DFT results

According to DFT (r2SCAN), the (100) surface of Ga2AlN2P in Imm2 (8.5 Å film) has a computed lowest direct band-gap energy E_dir of 2.166 eV.